DFT results

Ir(111) slab with a p(2×2) array of O adatoms in threefold fcc positions (¼ monolayer), surface Ir atom (bonded to O and 9 Ir, and to S of the adsorbate; 1.1 Å below the adsorbate-free surface's top heavy atom; one of 3 alike) beside reacted COS (split into CO (on Ir) and S (on Ir)), at a coverage of 0.98/nm² / PBEsol ΔSCF on r2SCAN+rVV10 geometries (remark: its lab check passed, but had no case like this; other products may be lower) / core-level Ir 4f7/2 binding energy (from the Fermi level, calibrated to one measured line): 60.97 eV / core-level Ir 4f7/2 binding-energy shift (relative to the substrate's own line): 0.16 eV